Simulation summary

RPBE on r2SCAN geometries run on gold in Fm3̄m, 1/2[11̄0](110) slip (remark: not checked against measurements) finished: unstable stacking fault energy (relaxed only along the normal) = 255 mJ/m²
optB88-vdW//rev-vdW-DF2 run on reaction of adsorbed AlH₃I with adsorbed Cu to form adsorbed AlH₂I and adsorbed CuH on the Al-terminated (001) surface of θ-phase CuAl₂ (remark: this method puts whole depositions too far uphill; the surface itself rearranges) finished: reaction energy (each species adsorbed separately) = 0.12 eV
LC-ωPBE-D3(BJ)/SMD//B3LYP-D4 run on reaction of H₂O with Ge(GeH₃)(OGeH₃)₃ in water to give GeH₄ and Ge(OH)(OGeH₃)₃, undissociated molecules at 1 mol/L in pure water, no explicit solvent (remark: checked against only a few measurements) finished: Gibbs energy of reaction at 25 °C = -11.1 kJ/mol
transition-state theory on r2SCAN+rVV10 run on OH-terminated amorphous SiO₂ (4.1 OH nm⁻²), reaction O-H* + Ru(acac)2(CO)2 → O-Ru(acac)(CO)2* + Hacac (Ru(acac)2(CO)2 = bis(acetylacetonato)dicarbonylruthenium) at a full inhibitor layer of (dimethylamino)trimethylsilane (bound by SiMe3(NMe2) + H* → SiC3H9* + C2H7N; 2.8 per nm²), less one molecule per cell,, 1.45 nm² cell, gas at 10 Pa (remark: not checked against measurements; one patch of a glass that a learned potential made; the slab has a lower form; with estimated vibrations) finished: Arrhenius activation energy of desorption of the gaseous product (250 °C) = 0.78 eV, log10 of the prefactor of desorption of the gaseous product in s⁻¹ (250 °C) = 18.9, log10 of the rate constant of desorption of the gaseous product in s⁻¹ (250 °C) = 11.3
PBE0-D3(BJ)//ωB97X-D3(BJ) run on gas-phase dissociation AsH(iPr) → As(iPr) + H (remark: not checked against measurements) finished: bond dissociation energy at 0 K = 2.85 eV
B2GP-PLYP-D3(BJ)//ωB97X-D3(BJ) run on reaction ZrHF₂(g) → ZrF₂(g) + H(g) (remark: not checked against measurements; a ground state's spin is unsure) finished: bond dissociation energy at 0 K = 3.16 eV
B2GP-PLYP-D3(BJ)//ωB97X-D3(BJ) run on the gas-phase dissociation Rh(hfac)(cod) → Rh(hfac) + cod, cod: 1,5-cyclooctadiene, hfac: hexafluoroacetylacetonato (remark: not checked against measurements; a ground state's spin is unsure) finished: bond dissociation energy at 0 K = 4.22 eV
transition-state theory on r2SCAN+rVV10 run on OH-terminated amorphous TiO₂ (4.1 OH nm⁻²), HfCl4 adsorbed, 1.46 nm² cell, gas at 10 Pa (remark: not checked against measurements; one patch of a glass that a learned potential made) finished: log10 of the equilibrium fractional coverage by the intact molecule, ignoring reactions (250 °C) = 0.0
HSE06 on r2SCAN+rVV10 geometries run on SrTiO₃ in its perovskite form, (001) film clamped to the lattice of BaSnO3, space group Ima2 (remark: not checked against measurements) finished: calculated band gap = 4.37 eV
ωB97M-V/SMD//B3LYP-D4 with no outer waters run on aqueous conversion of [Ru(C2H3O3)(H2O)4]²⁺ (octahedral, doublet, ligand bound by 1 alcohol OH and 1 carboxyl O, protonated at coordinated alcohol O) to [Ru(C2H4O3)(OH)(H2O)4]²⁺ (octahedral, doublet, ligand bound by 1 carboxyl O, protonated at alcohol O and carboxyl O), balanced by liquid water; ligand, in any protonation state: glycolate (remark: not checked against measurements) finished: standard Gibbs energy change at 25 °C = 27.5 kJ/mol
ωB97X-D3(BJ) run on gaseous InH(OEt), name: ethoxohydridoindium finished: zero-point energy = 2.034 eV
r2SCAN with HSE06 band edges run on ordered Hf₀.₅Zr₀.₅O₂ in P2₁, point defect Sb_Hf, an ordered alloy, in the growth that favours it most, with chemical potentials relative to the elements of -0.57 eV for Sb and -7.48 eV for Hf (remark: not checked against measurements) finished: formation energy with Fermi level at valence band top (charge +1) = -2.18 eV, formation energy with Fermi level at valence band top (charge 0) = 1.26 eV, formation energy with Fermi level at valence band top (charge -1) = 4.21 eV, formation energy with Fermi level in mid gap = 0.68 eV